First-principles data

Formula & System & Method & Remark & Bader charge on Al [e] & Total Bader charge of the ligands [e] & Δz(Al), outward positive [Å] & Length of the shortest bond between Al and a surface atom [Å] & Remaining surface coordination of the Al atom, ligands excluded \\
\hline
fluorinated α-Al2O3(0001), with 15.3 F per nm² & top Al atom (originally bonded to 3 O and 3 F) carrying 2 CH3CN, 1.37 nm² cell & r²SCAN+rVV10 & a state may be metastable & 2.63 & 0.09 & 1.68 & 1.70 & 3 \\